Computed values

r2SCAN+rVV10 gives MoSe4 (space group P1) a formation enthalpy of -0.42 eV per atom.

r²SCAN predicts that Co₂CuGe₂ (space group Pmma) has a formation enthalpy of -0.06 eV per atom.

r2SCAN+rVV10 gives Ag2Bi2O3 (space group P-1) a formation enthalpy of -0.89 eV per atom.

r2SCAN+rVV10 gives BiFeInTe₄ (space group P-1) a formation enthalpy of -0.24 eV per atom.